Calculated properties

Within rev-vdW-DF2, a bilayer of WSSe (Se-W-S from the bottom) on WSSe (S-W-Se from the bottom) in AbA AbA stacking (under a vertical pressure of 1 GPa, sites lettered from the bottom, anions in capitals) (remark: not checked against measurements; sensitive to the choice of valence shells) is found to have an energy (enthalpy) relative to AbA BcB stacking of 96.89 meV per unit cell and an interlayer spacing between the facing atomic planes of 3.664 Å.